Calculated properties

formula	symmetry	system	theory	remark	result	lab value
(11$\bar{2}$0) HgGa$_{4}$Sb$_{4}$Te surface	R3m, No. 160	4.4 Å film	DFT-PBEsol	-	ionization energy 4.92 eV	-
VCr3	Cmcm	(001) surface, 8.1 Å film	r²SCAN+rVV10	-	density of states within about 0.2 eV of the Fermi level 0.871 states/eV per atom	-
Fe3Co2	P4/mmm	(110) surface, 4.0 Å film	DFT-PBEsol	-	magnetic moment 2.32 μB per atom	-
NbTe2	P-6m2	sheet, 1 layer	r²SCAN+D3(BJ)	-	formation energy -0.40 eV per atom	-
Ba$_{6}$Ga$_{5}$N	R$\bar{3}$c, No. 167	-	DFT-PBEsol	-	formation energy -0.51 eV per atom	-
In3Sn	Pm-3m	-	DFT-HSE06	-	calculated band gap 0.00 eV	In3Sn (I4/mmm): band gap 0 eV (a metal, no gap)
(001) Ag$_{4}$SnSe$_{5}$ surface	I4/m, No. 87	10.9 Å film	DFT-HSE06	-	density of states within about 0.2 eV of the Fermi level 0.351 states/eV per atom	-
SrHI	-	Se at the I position in a sheet, 1 in 8	DFT (LDA)	doubtful: it includes the strain energy of another functional's geometry	substitution energy 2.38 eV	-
(100) MgAg$_{2}$Cu surface	I$\bar{4}$m2, No. 119	7.9 Å film	DFT-PBEsol	-	density of states within about 0.2 eV of the Fermi level 0.317 states/eV per atom	-
corundum-type V$_{2}$O$_{3}$	-	Pt at the vanadium position, 1 in 16	DFT-HSE06	-	density of states within about 0.4 eV of the Fermi level 0.214 states/eV per atom; spin polarisation near the Fermi level 61.90 %; net spin moment of the cell 27 μB; largest spin moment on one atom 1.657 μB	-
TaMoSe4	Pmma	sheet, 1 layer	r²SCAN+rVV10+SOC	doubtful: it includes the strain energy of another functional's geometry	formation energy -0.75 eV per atom	-
Sr$_{3}$Ag$_{2}$Ga$_{7}$	C2/m, No. 12	neutral vacancy on the Ag sublattice, 36-atom cell	TM	-	density of states within about 0.4 eV of the Fermi level 0.405 states/eV per atom	-
Cd$_{5}$ZnSe$_{6}$	P3m1, No. 156	-	DFT-r2SCAN	-	lattice constant a 4.278 Å; lattice constant c 21.11 Å	-
Ag$_{2}$Al$_{6}$AsP$_{3}$Te$_{4}$	Fmm2, No. 42	-	DFT-HSE06	-	hole mass (harmonic mean over directions) 0.619 m_e; energy of mixing from AgAl3As2Te2 and AgAl3P2Te2 in the P-4m2 structure 0.943 meV/atom	-
Ca$_{2}$Ni$_{2}$GaC	Immm, No. 71	neutral Ca self-interstitial, 24-atom cell	DFT-r2SCAN	-	largest shift of a host atom 1.072 Å	-
Lu2TaNbO8	P2	Zr substituting for Lu (site 2 of 2), 1 in 4	DFT-PBEsol	-	net spin moment of the cell 1 μB; largest spin moment on one atom 0.177 μB	-
(001) Nb$_{6}$Mo$_{5}$Cu surface	Immm, No. 71	6.7 Å film	r²SCAN+SOC	-	density of states within about 0.2 eV of the Fermi level 1.060 states/eV per atom	-
Mg$_{2}$Rh$_{5}$AlB$_{2}$	P4/mbm, No. 127	Ga at the B position, 1 in 8	DFT-HSE06	-	density of states within about 0.4 eV of the Fermi level 0.226 states/eV per atom	-
NbWTi2C4	R-3m	-	DFT-PBEsol	-	density of states within about 0.4 eV of the Fermi level 0.339 states/eV per atom	-
Mg2HfO4	C2/m	-	DFT-HSE06	-	shortest distance between two atoms 1.956 Å	-
Cd5S3Te2	Imm2	-	PET-OMat-S (machine-learned potential)	-	shear modulus (Hill average) 16.51 GPa; Young's modulus (Hill average) 44.03 GPa; Poisson's ratio (Hill average) 0.333; longitudinal speed of sound in a polycrystal 3.602 km/s; transverse speed of sound in a polycrystal 1.802 km/s; elastic Debye temperature 194.1 K	-
AgRu	R$\bar{3}$m, No. 166	-	DFT (LDA)	-	density of states within about 0.2 eV of the Fermi level 1.353 states/eV per atom; mean Fermi velocity 3.597 10⁵ m/s	-
TaNb$_{2}$AlB$_{8}$	P6/mmm, No. 191	-	v2-sregTM	-	density of states within about 0.4 eV of the Fermi level 0.250 states/eV per atom	-
(100) NbNiGe surface	Pnma, No. 62	12.5 Å film	DFT-HSE06	-	calculated band gap 0.00 eV	-